First-principles data

formula & symmetry & system & method & energy relative to the unstrained cell [meV/atom] & mean in-plane stress, positive in tension [GPa] \\
\hline
NaLiSrSiO$_4$ & No. 82 & (001) plane strained biaxially by -3% & vdW-DF2 & 9.428 & -3.754 \\
In$_2$O$_3$ (indium oxide) & No. 60 & (001) plane strained biaxially by +3% & MACE-MPA-0 (machine-learned potential) & 18.09 & 7.268 \\